First-principles data

## Ca₃SSn (space group Pm-3m, #221), using the Ca₃GeS cell parameters
PBE results
bulk modulus B: 44 GPa